{"formula": "CaPO3", "sg": "P21/c", "xc": "r2SCAN shifted to the HSE06 gap", "photon energy hν at the 1 per micron onset of direct absorption [eV]": 7.16, "calculated excess of the optical onset over the energy gap [eV]": 0.19, "photon energy hν at the 10 per micron onset of direct absorption [eV]": 7.42, "α_direct at λ = 589 nm [per μm]": 0.00, "ideal solar cell efficiency η (thickness L = 0.5 μm, direct absorption) [%]": 0.0}
{"formula": "Na2Cd2TeO6", "sg": "#12", "xc": "r2SCAN shifted to the HSE06 gap", "photon energy hν at the 1 per micron onset of direct absorption [eV]": 3.98, "calculated excess of the optical onset over the energy gap [eV]": 0.84, "photon energy hν at the 10 per micron onset of direct absorption [eV]": 4.77, "α_direct at λ = 589 nm [per μm]": 0.00, "ideal solar cell efficiency η (thickness L = 0.5 μm, direct absorption) [%]": 0.4}
{"formula": "LaPuO2I2", "sg": "#99", "xc": "r2SCAN+rVV10 shifted to the HSE06 gap", "photon energy hν at the 1 per micron onset of direct absorption [eV]": 2.97, "calculated excess of the optical onset over the energy gap [eV]": 0.01, "photon energy hν at the 10 per micron onset of direct absorption [eV]": 5.26, "α_direct at λ = 589 nm [per μm]": 0.00, "ideal solar cell efficiency η (thickness L = 0.5 μm, direct absorption) [%]": 4.3}
{"formula": "K2PdTe3O12", "sg": "#166", "xc": "r2SCAN shifted to the HSE06 gap", "photon energy hν at the 1 per micron onset of direct absorption [eV]": 3.27, "calculated excess of the optical onset over the energy gap [eV]": 0.23, "photon energy hν at the 10 per micron onset of direct absorption [eV]": 3.94, "α_direct at λ = 589 nm [per μm]": 0.00, "ideal solar cell efficiency η (thickness L = 0.5 μm, direct absorption) [%]": 2.5}
{"formula": "MnVP2O7", "sg": "#5", "xc": "r2SCAN+U shifted to the HSE06 gap", "photon energy hν at the 1 per micron onset of direct absorption [eV]": 4.13, "calculated excess of the optical onset over the energy gap [eV]": 0.58, "photon energy hν at the 10 per micron onset of direct absorption [eV]": 4.48, "α_direct at λ = 589 nm [per μm]": 0.00, "ideal solar cell efficiency η (thickness L = 0.5 μm, direct absorption) [%]": 0.0}
{"formula": "potassium lithium yttrium chloride (KLiY2Cl8)", "sg": "#10", "xc": "r2SCAN+rVV10 shifted to the HSE06 gap", "photon energy hν at the 1 per micron onset of direct absorption [eV]": 6.25, "calculated excess of the optical onset over the energy gap [eV]": 0.72, "photon energy hν at the 10 per micron onset of direct absorption [eV]": 6.44, "α_direct at λ = 589 nm [per μm]": 0.00, "ideal solar cell efficiency η (thickness L = 0.5 μm, direct absorption) [%]": 0.0}
{"formula": "Ca2PdF6", "sg": "Cmce", "xc": "r2SCAN shifted to the HSE06 gap", "photon energy hν at the 1 per micron onset of direct absorption [eV]": 4.29, "calculated excess of the optical onset over the energy gap [eV]": 0.51, "photon energy hν at the 10 per micron onset of direct absorption [eV]": 7.08, "α_direct at λ = 589 nm [per μm]": 0.00, "ideal solar cell efficiency η (thickness L = 0.5 μm, direct absorption) [%]": 0.1}
{"formula": "TlSeO2F", "sg": "#11", "xc": "r2SCAN+rVV10 shifted to the HSE06 gap", "photon energy hν at the 1 per micron onset of direct absorption [eV]": 3.88, "calculated excess of the optical onset over the energy gap [eV]": 0.13, "photon energy hν at the 10 per micron onset of direct absorption [eV]": 4.00, "α_direct at λ = 589 nm [per μm]": 0.00, "ideal solar cell efficiency η (thickness L = 0.5 μm, direct absorption) [%]": 0.1}
{"formula": "Tm2S3", "sg": "R-3c", "xc": "r2SCAN shifted to the HSE06 gap", "remark": "4f levels left out", "photon energy hν at the 1 per micron onset of direct absorption [eV]": 3.79, "calculated excess of the optical onset over the energy gap [eV]": 0.31, "photon energy hν at the 10 per micron onset of direct absorption [eV]": 3.92, "α_direct at λ = 589 nm [per μm]": 0.00, "ideal solar cell efficiency η (thickness L = 0.5 μm, direct absorption) [%]": 0.2}
{"formula": "CsEuP4O12", "sg": "#14", "xc": "r2SCAN shifted to the HSE06 gap", "photon energy hν at the 1 per micron onset of direct absorption [eV]": 3.67, "calculated excess of the optical onset over the energy gap [eV]": 0.02, "photon energy hν at the 10 per micron onset of direct absorption [eV]": 9.71, "α_direct at λ = 589 nm [per μm]": 0.00, "ideal solar cell efficiency η (thickness L = 0.5 μm, direct absorption) [%]": 0.6}
{"formula": "cesium thallium bromide (CsTlBr4)", "sg": "#19", "xc": "r2SCAN+rVV10 shifted to the HSE06 gap", "photon energy hν at the 1 per micron onset of direct absorption [eV]": 2.90, "calculated excess of the optical onset over the energy gap [eV]": 0.02, "photon energy hν at the 10 per micron onset of direct absorption [eV]": 3.24, "α_direct at λ = 589 nm [per μm]": 0.00, "ideal solar cell efficiency η (thickness L = 0.5 μm, direct absorption) [%]": 5.7}
{"formula": "Zr2(PO4)2(SO4)", "sg": "#7", "xc": "r2SCAN shifted to the HSE06 gap", "photon energy hν at the 1 per micron onset of direct absorption [eV]": 6.29, "calculated excess of the optical onset over the energy gap [eV]": 0.06, "photon energy hν at the 10 per micron onset of direct absorption [eV]": 6.44, "α_direct at λ = 589 nm [per μm]": 0.00, "ideal solar cell efficiency η (thickness L = 0.5 μm, direct absorption) [%]": 0.0}
{"formula": "francium thallium bromide (FrTl3Br4)", "sg": "#65", "xc": "r2SCAN+rVV10 shifted to the HSE06 gap", "photon energy hν at the 1 per micron onset of direct absorption [eV]": 3.47, "calculated excess of the optical onset over the energy gap [eV]": 0.10, "photon energy hν at the 10 per micron onset of direct absorption [eV]": 4.07, "α_direct at λ = 589 nm [per μm]": 0.00, "ideal solar cell efficiency η (thickness L = 0.5 μm, direct absorption) [%]": 1.3}
{"formula": "C4H4B2N20", "sg": "#2", "xc": "r2SCAN+rVV10 shifted to the HSE06 gap", "photon energy hν at the 1 per micron onset of direct absorption [eV]": 2.98, "calculated excess of the optical onset over the energy gap [eV]": 0.07, "photon energy hν at the 10 per micron onset of direct absorption [eV]": 3.29, "α_direct at λ = 589 nm [per μm]": 0.00, "ideal solar cell efficiency η (thickness L = 0.5 μm, direct absorption) [%]": 4.3}
{"formula": "Cs3BSe3O12", "sg": "P21/c", "xc": "r2SCAN shifted to the HSE06 gap", "photon energy hν at the 1 per micron onset of direct absorption [eV]": 6.22, "calculated excess of the optical onset over the energy gap [eV]": 0.69, "photon energy hν at the 10 per micron onset of direct absorption [eV]": 7.06, "α_direct at λ = 589 nm [per μm]": 0.00, "ideal solar cell efficiency η (thickness L = 0.5 μm, direct absorption) [%]": 0.0}
{"formula": "lithium lead tin chloride (Li2PbSnCl6)", "sg": "#146", "xc": "r2SCAN+rVV10 shifted to the HSE06 gap", "photon energy hν at the 1 per micron onset of direct absorption [eV]": 4.53, "calculated excess of the optical onset over the energy gap [eV]": 0.12, "photon energy hν at the 10 per micron onset of direct absorption [eV]": 4.57, "α_direct at λ = 589 nm [per μm]": 0.00, "ideal solar cell efficiency η (thickness L = 0.5 μm, direct absorption) [%]": 0.0}